When Nb$_2$TaB$_6$ in No. 191 is calculated with DFT (r2SCAN), the reflectivity for light of wavelength 450 nm is 65 %, the reflectivity for light of wavelength 550 nm is 72 %, the reflectivity for light of wavelength 633 nm is 69 % and the reflectivity for light of wavelength 650 nm is 70 %.
When Pd$_5$Sc$_3$ in No. 65 is calculated with DFT (r2SCAN), the reflectivity for light of wavelength 450 nm is 45 %, the reflectivity for light of wavelength 550 nm is 50 %, the reflectivity for light of wavelength 633 nm is 48 % and the reflectivity for light of wavelength 650 nm is 49 %.